Simulation summary

MACE-MPA-0+D3(BJ) (machine-learned potential) run on AgCu3O2 in R-3m finished: Hill shear modulus = 5.50 GPa, Hill-averaged Young's modulus = 16.17 GPa, second-order elastic constant C11 = 108.7 GPa, second-order elastic constant C12 = 77.84 GPa, second-order elastic constant C13 = 83.27 GPa, second-order elastic constant C33 = 115.0 GPa
PBEsol run on Ti2TaWAl8 in Imm2, uniaxially strained by -0.75% along [100] finished: volume = 15.4 Å3/atom